TaWSi₄ (space group P4/mmm) was studied in MS0, where its theoretical band-gap energy equals 0.00 eV.
SrMgZnSb₂O₈ (space group P3) was studied in optB88-vdW, where its theoretical band-gap energy equals 2.15 eV.
The (110) surface of Sc8FeCu2 (space group C2/m) (4.5 Å film) was studied in DFT-HSE06, where its theoretical band-gap energy equals 0.00 eV.
ZrW₂Cr₂MoN₆ (space group P312) was studied in MS-PBEl, where its theoretical band-gap energy equals 0.00 eV.
the Cs₂AgNbS₄ (0 1 0) surface (space group Fddd) (7.0 Å thick film) was studied in DFT-r2SCAN, where its theoretical band-gap energy equals 2.44 eV.
Within DFT-HSE06, a thin film exposing the (010) face of Ta₂NbP (film thickness ~14 Å, plane indexed on the ordered lattice, Mo replacing the outermost Nb atoms) is found to have a theoretical band-gap energy of 0.00 eV.
the Zr₃Te (1 1 0) surface (space group P4/mmm) (10.5 Å thick film) was studied in HISS, where its theoretical band-gap energy equals 0.00 eV.
Within GW (G0W0@r2SCAN), an isolated sheet of ordered InSe₀.₇₅S₀.₂₅ (space group Pm) (2 layers thick) is found to have a theoretical band-gap energy of 2.42 eV.
Within DFT-HSE06, a thin film exposing the (010) face of AcLaS₄ (slab thickness of about 8 Å, surface indexed in the ordered cell) is found to have a theoretical band-gap energy of 2.48 eV.
Within DFT (LDA), Cs₆GaBAs₄ (space group C2) is found to have a theoretical band-gap energy of 1.08 eV.
Within HSE12, the (001) surface of LiCrGe2O6 (space group C2/c) (10.2 Å film) is found to have a theoretical band-gap energy of 3.49 eV.
Within r2SCAN+D3(BJ)-ATM+SOC, Sr₂TeH₂ (space group I4/mmm) is found to have a theoretical band-gap energy of 2.03 eV.